Ti2Ru3Ga [P-3m1] by r2SCAN => resistivity times mean free path along worst axis 23.9 ×10⁻¹⁶ Ω m²
TlFeO2Br2 [Pmm2] by HSE06 => calculated least direct gap 2.64 eV, calculated band gap with spin-orbit coupling 2.34 eV
Ni7AlSb2As2 [I4/mmm] by r2SCAN => plasma frequency 4.22 eV, rms Fermi velocity 5.76 ×10⁵ m/s, resistivity times mean free path 17.3 ×10⁻¹⁶ Ω m², lowest plasma frequency 2.01 eV, highest plasma frequency 4.97 eV, resistivity times mean free path along best axis 12.8 ×10⁻¹⁶ Ω m²
LaBO3 [Ama2] by r2SCAN => mean Bader charge (La) 2.25 e, mean Bader charge (B) 2.40 e, mean Bader charge (O) -1.55 e
HgZn2Cl6 [C2/c] by r²SCAN+rVV10 => volume 24.9 Å³ per atom
Mg4Cu2Ga3 [C2/m] by r2SCAN => elastic constant (C11) 78.7 GPa, elastic constant (C12) 47.8 GPa, elastic constant (C13) 41.2 GPa, elastic constant (C22) 132 GPa, elastic constant (C23) 45.6 GPa, elastic constant (C33) 111 GPa
LaCu4In8 [I4/mmm] by r2SCAN => mean Bader basin volume (La) 23.8 Å³, mean Bader basin volume (Cu) 15.9 Å³, mean Bader basin volume (In) 22.1 Å³
Y6C2O2N [C2/m] by r2SCAN => bulk modulus 121 GPa